HSE06 on r2SCAN geometries predicts that a Zn atom (neighbours O at 2.03, 2.06, 2.11 and 2.28 Å; H at 1.65 Å; nearest metal Zn at 2.80 Å; 1.65 Å from the defect) at an O vacancy holding one H (charge -1; as H on metal; the missing O was bonded to 4 Zn; nearest metals Zn at 1.7 Å, Zn at 1.8 Å, Zn at 2.3 Å, Zn at 3.2 Å and Zn at 3.4 Å) in amorphous In-Zn oxide (In:Zn = 1:2) (remark: such values missed their lab check; a learned potential made the glass; it may ionize in a larger cell; metals trap two of the electrons, and in HSE06 such forms are almost never as stable as charge +1; includes a lasting rearrangement of the glass) has a ⁶⁷Zn quadrupole coupling constant (C_Q) of -17.0 MHz and an EFG asymmetry parameter η of 0.43.
transition-state theory on HSE06-D3(BJ)//r2SCAN+rVV10 gives the reaction O-VCl3* + H2O → O-VCl2(OH)* + HCl (co-reactant's ligand exchange; following O-H* + VCl4 → O-VCl3* + HCl; the grafted V is bonded to one O and one OH of the surface) on hydroxylated α-cristobalite SiO₂(101) with 4.9 single silanols per nm² (surface cell area 1.63 nm²) (remark: r2SCAN+rVV10 missed its lab check on barriers; the products lie above the transition state) a log10 of the surface reaction rate constant in s⁻¹, starting from the adsorbed state, at 400 °C of 7.4.
DFT (r2SCAN) predicts that Cu_Ga-As_Ga in cubic gallium monoarsenide (net charge 0 e) (remark: such values missed their lab check; one k-point can split like atoms by about 0.3 eV) has an initial-state As 3d core-level shift ΔE_B with respect to the perfect crystal for the atom at 1.4 Å from the defect centre of 0.39 eV, an initial-state As 3d core-level shift ΔE_B with respect to the perfect crystal for the atom at 2.0 Å from the defect centre of 2.01 eV, an initial-state As 3d BE shift vs. the perfect crystal (avg. of 2 atoms, 3.1 Å from defect center) of -0.50 eV, an initial-state As 3d BE shift vs. the perfect crystal (avg. of 2 atoms, 3.2 Å from defect center) of 0.75 eV, an initial-state As 3d core-level shift ΔE_B with respect to the perfect crystal for the atom at 4.1 Å from the defect centre of -0.40 eV and an initial-state As 3d core-level shift ΔE_B with respect to the perfect crystal for the atom at 4.3 Å from the defect centre of 0.73 eV.
hybrid DFT (HSE06) predicts that Rhᵢ in hexagonal gallium mononitride (charge +2, spin 1/2, about Cs symmetry, nucleus: Ga with 4 N at 1.82 to 2.07 Å and 1 Rh at 2.29 Å, 2.29 Å from the atom with the most spin) has a ⁶⁹Ga quadrupole coupling constant of -67.4 MHz, an EFG asymmetry parameter η of 0.17, a Voronoi atomic spin population ρ of -0.004 electrons, a s-projected spin magnetization within the atom's PAW sphere of -0.002 electrons, a p-projected spin magnetization within the atom's PAW sphere of -0.001 electrons and a d-orbital spin population in the atom's PAW sphere of -0.001 electrons.
r2SCAN+rVV10 predicts that a shorted capacitor of tetragonal (P4mm) PbTiO₃ (001) on SrO-ended SrRuO₃(001) and under SrO-ended SrVO₃(001) (17 cation planes thick, ending in TiO2, cubic perovskite SrRuO3 and cubic perovskite SrVO3 strained to fit the film, abrupt single-domain model, polarized away from the top interface, reached by spontaneous reversal from the opposite polarity, planes counted from the interface that the polarization points away from) (remark: not checked against measurements) has an average cation Bader charge in cation layer 1 of 2.30 e, an average cation Bader charge in cation layer 2 of 1.43 e, an average cation Bader charge in cation layer 3 of 2.31 e, an average cation Bader charge in cation layer 4 of 1.44 e, an average cation Bader charge in cation layer 5 of 2.31 e and an average cation Bader charge in cation layer 6 of 1.44 e.
r2SCAN on HSE06 geometries gives W_Hf in o-hafnium(IV) oxide (Pca2₁) (charge -2, spin 1, about C1 symmetry, nucleus: O with 3 Hf at 2.12 to 2.24 Å and 1 W at 2.20 Å, 2.2 Å from the atom with the most spin) (remark: this charge is never the stable one; the electron may be partly the host's own; in a test radical the isotropic part was over 25% off the all-electron value) an isotropic ¹⁷O hyperfine constant A_iso of -9.07 MHz and an anisotropic ¹⁷O hyperfine coupling constant b (A∥ = a + 2b) of 2.08 MHz.
PBEsol ΔSCF on r2SCAN geometries gives a Pt atom (bonded to 1 N at 1.96 Å, 7 Pt at 2.71 to 2.83 Å and 1 Hf at 3.50 Å; bonded to the added N; in the electrode's outer plane) at interstitial N (0.9 Å outside the electrode's outer plane) in a stack of Pt(111)/amorphous HfO₂/Pt(111) stack (remark: atoms' shifts narrowly missed their lab check; one small model of the interface; the stack has a lower, rebuilt form) a Pt 4f BE shift vs. the mean BE inside the defect-free electrode of 0.42 eV, an initial-state component of the Pt 4f binding-energy shift, referenced to the average peak position inside the electrode in the defect-free structure of 0.09 eV and a final-state contribution to the Pt 4f core-level shift relative to the mean line inside the electrode without the defect of 0.33 eV.
RPBE//rev-vdW-DF2 predicts that the reaction SiH2I2* → SiHI2* + H* on Ni/Si-terminated NiSi(111) precovered with 7.8 Ni per nm² (1.16 nm² cell) (remark: the surface itself rearranges; an adsorbate has partly split; an adsorbed state may be short-lived; it may split as it lands; the path may rise further; only an estimate, as no saddle converged; further bonds break past the saddle; the top lies below the separated reactants or products) has an E_a from the adsorbed reactant of 0.02 eV.
rev-vdW-DF2 predicts that CH₃CH₂I adsorbed on Ru(0001) precovered with 1.3 cod per nm² (1.59 nm² cell, cod: 1,5-cyclooctadiene) (remark: this method missed its lab check on clean surfaces) has an energy of adsorption (negative = exothermic) of -1.22 eV.
r2SCAN on HSE06 geometries gives W on Hf's site in HfZrO4 (Pc) (polar orthorhombic phase, Hf and Zr in alternate (001) planes, charge 0, spin 1, about C1 symmetry, nucleus: O with 1 W at 2.04 Å, 1 Hf at 2.13 Å and 1 Zr at 2.16 Å, 2.04 Å from the atom with the most spin) a ¹⁷O quadrupolar coupling constant C_Q of 2.70 MHz and a Voronoi atomic spin population ρ of 0.077 electrons.
PBE0-D3(BJ)/SMD//B3LYP-D4 gives the breaking of the Si-O bond in a cluster model of SiO₂, Si(OH)₂F-OSi(OH)₃, on reaction with HF in the aqueous phase (associative attack at 1 molar etchant, with 2 more water molecules included explicitly) (remark: this method missed its lab check) a ΔG of the product complex vs. separated reactants (25 °C) of 8.6 kJ mol⁻¹.
transition-state theory on RPBE with r2SCAN+rVV10's prefactor predicts that a single Ga adatom on the Ir(111) surface (remark: the same calculation in r2SCAN+rVV10 missed its lab check on barriers) has a hopping rate per path in the easiest direction at 25 °C of 6.8e+10 s⁻¹.
HSE06 ΔSCF on r2SCAN+rVV10 geometries gives an F atom (bonded to Mo; one of 4 alike) of intact adsorbed MoF6 on bare bixbyite In2O3(111) (coverage 0.56 per nm²) (remark: its lab check passed, but had no case like this; partly dissociated, with a bond stretched by over 18%; at best metastable, as a reacted form is lower; a bond of the surface opens) a F 1s core-level binding energy (CLBE, from the surface's pre-adsorption vacuum level, aligned to one measured peak) of 689.56 eV.
DFT (r2SCAN) gives an In atom (bonded to 5 O; 3.17 Å from the defect) at interstitial H (charge +1; as a hydroxyl; nearest metals In at 2.7 Å, Zn at 2.7 Å, In at 2.8 Å, In at 2.9 Å and In at 3.2 Å) in a-InZnO (In:Zn = 5:1) (remark: not checked against measurements; a learned potential made the glass; includes a lasting rearrangement of the glass; without the cell's charged background, about 0.2 eV higher per unit of positive charge; with the core hole its sign may differ) an initial-state In 1s core-level binding energy shift relative to the In average in the defect-free film of 0.74 eV and an initial-state chemical shift of the In 1s XPS binding energy from the same atom's defect-free value of 0.19 eV.
DFT (r2SCAN) predicts that Mg+Nb co-substituted HfO₂ with the tetragonal P42/nmc structure (cation-site fractions: 3.12% Mg, 6.25% Nb) (fully relaxed Hf₂₉Nb₂MgO₆₄ supercell, one special quasi-random structure) (remark: the same calculation in r2SCAN+rVV10 missed its lab check; the tetragonal cell is distorted, and is tetragonal only on average; the cell is held, and may deform if free; functionals disagree widely) has a one third of the trace of the static dielectric tensor at fixed strain of 32.7, a lowest principal static κ at fixed strain of 17.4, a middle principal static relative permittivity at fixed strain of 38.9 and a largest principal low-frequency dielectric constant, clamped (fixed strain) of 41.9.
DFT (r2SCAN) gives a single interstitial K atom in a-Ta₅₀Si₂₀N₃₀ (geometry-optimized from the largest cavities, site average) (remark: this method missed its lab check; a learned potential made the glass; other atoms move most in some hops; single hops understate the barrier to diffusion) a migration barrier of the lowest-energy single hop, relative to its starting site of 2.12 eV and a transition-state solution energy for the easiest hop, relative to bulk potassium of 5.17 eV.
DFT (PBEsol) predicts that the (701) face of cubic wolfram (W) (Im3̄m) (vicinal to (100), no surface reconstruction) (remark: not checked against measurements) has an electron work function of 4.19 eV. In the lab, W (bcc, Im-3m) shows a work function of 4.55 eV.
r2SCAN ΔSCF predicts that V_Mo-P_S in 2H-moly disulfide (2H polytype, at the measured lattice, charge -3, atom: S with 1 P at 2.08 Å and 2 Mo at 2.42 Å, 1.9 Å from the defect) (remark: such values missed their lab check, which had only other elements) has a final-state relaxation contribution to the S 2p BE shift from the perfect-lattice value of 0.07 eV.
r2SCAN on r2SCAN+rVV10 geometries gives the reaction Sn-O + H2O → Sn-OH + H-O of one molecule with one Sn-O bond in a-SnO₂ (attack at the Sn of one SnO5 unit, 1.97 Å bond picked for low final-state energy, leaving O shared by 2 Sn with a bridging angle of 142°) (remark: barely checked against measurements; a learned potential made the glass; other bonds change too; probably about 0.2 eV too low, to judge by coupled cluster on molecules; the search is unsure in glasses with a metal; the attacked bond doesn't fully break) an E_TS (vs. free gas + empty glass) of -0.13 eV and an activation energy E_a from the lowest-energy pre-reaction state at the bond of 0.41 eV.
ωB97X-D3(BJ) predicts that the gas-phase ligand exchange Ir(hfac)(CO)2 + SiH3N(CH3)2 → Ir(N(CH3)2)(CO)2 + SiH3OC(CF3)(CHC(CF3)(O)) (hfac: hexafluoroacetylacetonate) has a r(Ir–N) for the bond formed in the first product of 1.91 Å, a Mayer bond order of the new Ir-N bond in the first product of 1.10, a Hirshfeld partial charge on the Ir atom of the first product of 0.06 e, a length of the newly formed Si–O bond in the second product of 1.69 Å, a Si–O Mayer bond order in the second product (new bond) of 0.99 and a q(Si) (Hirshfeld, second product) of 0.40 e.
hybrid DFT (HSE06) gives Ge_Si-B_C in 4H-carborundum (P6₃mc) (4H polytype, charge 0, spin 1/2, on the hexagonal site of Si and the quasi-cubic site of C, about C1 symmetry, nucleus: Si with 3 C at 1.89 to 1.90 Å and 1 B at 1.91 Å, 1.91 Å from the atom with the most spin, mean of 2 alike) (remark: the isotropic part lacks core polarization) a smallest-magnitude principal value of the ²⁹Si hyperfine tensor of 19.5 MHz, a ²⁹Si A-tensor principal component of second-largest magnitude of 19.9 MHz and a largest-magnitude principal value of the ²⁹Si hyperfine tensor of 20.8 MHz.
r2SCAN ΔSCF on r2SCAN+rVV10 geometries gives a surface Ti atom (bonded to 8 Si, and to Si of the adsorbate; level with the adsorbate-free surface's top heavy atom; one of 2 alike) beside reacted SiI4 (split into Si (on Si and Ti) and 4 × I (on Ti)) on TiSi₂(001) (Strukturbericht C54, clean surface) (adsorbate coverage of 0.64 per nm²) (remark: its lab check passed, but had no case like this; the thin slab distorts; the surface is metastable, as it has a lower form; other products may be lower) a Ti 2p3/2 binding energy shift relative to the substrate peak of 0.58 eV, a Ti 2p3/2 CLS in the initial-state approximation, relative to the substrate peak of 0.92 eV and a final-state contribution to the Ti 2p3/2 core-level shift relative to the substrate peak of -0.34 eV.
BEEF-vdW on rescaled rev-vdW-DF2 geometries gives a single Nb_Ti substitution 0.2 Å below the (100) surface of TiN (remark: the same calculation in rev-vdW-DF2 missed its lab check on pure metals; reference state: run without spin, though it may be magnetic) an impurity segregation energy, E(this site) − E(same site type 4.2 Å deep) of -0.19 eV.
rev-vdW-DF2 predicts that an ordered monolayer of the alkyne C6H10 (R-C≡CH → RCC* + ½ H2, R = butyl) on pristine NiAl(110) (3.46 molecules per square nanometre, with 2 in the computational cell) has a no. of gauche bonds in tails of 0 per cell, an average number of bonds to the surface of 5 per molecule, a mean bond length between adsorbate C and surface Ni of 2.01 Å and a mean bond length between adsorbate C and surface Al of 2.25 Å.
hybrid DFT (HSE06) gives Cd_Ce in fluorite ceric oxide a zero-phonon line for electron capture in charge state +1 of 2.42 eV, a relaxation energy for electron capture in charge state +1 of 1.14 eV, a ⟨ħω⟩ (e⁻ capture, initial q = +1) of 90 meV, a lower bound on the Huang–Rhys factor S for electron capture in charge state +1 of 12.7, a classical ΔE_b for nonradiative electron capture at charge +1 of 0.36 eV and an emission peak energy for radiative electron capture in charge state +1 of 1.28 eV.
r2SCAN on r2SCAN+rVV10 geometries gives a surface O atom (bonded to Ti, and to Al of the adsorbate; accepting an H bond from O; 0.1 Å below the adsorbate-free surface's top heavy atom) beside the adsorbed product of the step O-H* + AlMe3 → O-AlMe2* + CH4 on hydroxylated anatase TiO2(001), with 4.7 terminal OH per nm² (coverage 0.78 per nm²) (remark: the real surface's full reconstruction is left out; the product may have lower forms) an O Bader charge (ground state) of -1.27 e and an O Bader charge (core-hole state, incl. hole charge) of -0.79 e.
ωB97X-D3(BJ) gives the gas-phase protolysis Ru(C2H5)Cp(CO)2 + H2O2 → Ru(OOH)Cp(CO)2 + C2H6 a relative entropy ΔS of the singlet TS in step 2 of 2 at 298 K and 1 bar (separated reactants as zero) of -153.2 J/(mol K) and a zero-point correction to the barrier measured from the separated reactants for step 2 of 2 on the singlet pathway of 2.1 kJ mol⁻¹.
ωB97X-D3(BJ) predicts that the gas-phase conversion of Mo(CH₂CHCH₂)₄ to Mo(CH₂CHCH₂)₃Cl via protonolysis by HCl with release of CH₃CHCH₂ has a r(Mo–Cl) for the bond formed in the first product of 2.39 Å, a Mayer bond order of the new Mo-Cl bond in the first product of 0.99, a Hirshfeld partial charge on the Mo atom of the first product of 0.54 e, a length of the newly formed H–C bond in the second product of 1.10 Å and a H–C Mayer bond order in the second product (new bond) of 0.96.
scalar-relativistic r2SCAN predicts that an isolated pair of neutral Lu and Ta atoms (lowest electronic state found) has an E_HOMO at R = 1.5 Å of -3.33 eV, an E_HOMO at R = 1.6 Å of -3.22 eV, an E_HOMO at R = 1.8 Å of -2.93 eV, an E_HOMO at R = 2 Å of -3.41 eV and an E_HOMO at R = 2.2 Å of -3.37 eV.
RPBE on r2SCAN geometries predicts that a single interstitial Ga atom in a-NbN (geometry-optimized from the largest cavities, site average) (remark: the same calculation in r2SCAN missed its lab check; a learned potential made the glass; other atoms move most in some hops; an estimate, as the glass settled further at some sites; single hops understate the barrier to diffusion) has a transition-state solution energy for the easiest hop, relative to bulk gallium of 3.24 eV.
r2SCAN ΔSCF on r2SCAN+rVV10 geometries gives an Al atom (in C5H13AlO; bonded to 2 C and O, and to O of the surface) of reacted AlMe2(OiPr) (turned into C5H14AlO2 (with OH from the slab, on Si)) on Si0.5Ge0.5(100), with OH on each dimer's Si and H on its Ge, on alternate sides of the row (coverage 0.82 per nm²) (remark: not checked against measurements; one random arrangement of the alloy; other products may be lower) an Al 2p3/2 BE shift from Al coordinated to O and 2 C in dimethylaluminum isopropoxide (DMAI) vapor of -1.79 eV, an initial-state part of the Al 2p3/2 shift (relative to Al bonded to O and 2 C in gaseous AlMe2(OiPr)) of -0.39 eV and a final-state relaxation contribution to the Al 2p3/2 core-level shift, referenced to Al bonded to O and 2 C in the free AlMe2(OiPr) molecule of -1.40 eV.
r2SCAN+rVV10 predicts that the reaction Sn-O + H2 → Sn-H + H-O of one molecule with one Sn-O bond in a-ZnSnO₃ (single 2.11 Å bond chosen for a low TS, attacked Sn in SnO_6 coordination, leaving O in OZn_1Sn_2 coordination with angles of 116° and 133° to the bond, in the product) (remark: a learned potential made the glass; other bonds change too; reducing the cations instead may be far more favourable; the molecule falls apart with no barrier) has a Sn(attacked)–O(leaving) distance of 3.13 Å, a distance between the attacked Sn and the attacking H of the molecule of 1.83 Å, a distance d(H–H) between the molecule's attacking atom and the atom being transferred of 3.22 Å and an internuclear distance r from the migrating H to the leaving-group O of 0.99 Å.